Computed values

## BaCaAu$_2$ (110) (Fm$\bar{3}$m, #225), 10.7 Å film
DFT-r2SCAN results
surface energy: 0.40 J/m2